Simulation summary

- clean rutile TiO2(110) surface, surface Ti atom (bonded to 5 O, and to C of the adsorbate; 0.9 Å below the adsorbate-free surface's top heavy atom) beside the adsorbed product of the step AlMe3 → AlMe2* + Me*, coverage = 0.87/nm2: r2SCAN ΔSCF on r2SCAN+rVV10 geometries (remark: its lab check passed, but had no case like this; its calibration, in a metal, may not carry over; the product may have lower forms; less sure, as electrons probably drifted into a level that the hole pulls down; less sure for a transition metal in a compound) BE(Ti 2p3/2) relative to E_vac of the surface prior to adsorption (single-line experimental calibration) 463.37 eV